Calculated properties

Lu3O3(BO3) [#176] was studied in GGA-PBE, where its average volume per atom equals 14.0 Å³ per atom.
CaFe2S4 [#14] was studied in r²SCAN, where its average volume per atom equals 22.6 Å³ per atom.
Within r²SCAN, TiFe2Be [Fm-3m] is found to have an average volume per atom of 11.1 Å³ per atom.
Within GGA-PBE, LaAuZn [Pnma] is found to have an average volume per atom of 23.2 Å³ per atom.
Within r²SCAN, TaNbC [#156] is found to have an average volume per atom of 14.0 Å³ per atom.
Na(BF4)Ne [Pc] was studied in r²SCAN, where its average volume per atom equals 14.7 Å³ per atom.
NbIrAl [#189] was studied in r²SCAN, where its average volume per atom equals 16.1 Å³ per atom.
Within r²SCAN, NaSrRu8O16 [#83] is found to have an average volume per atom of 10.7 Å³ per atom.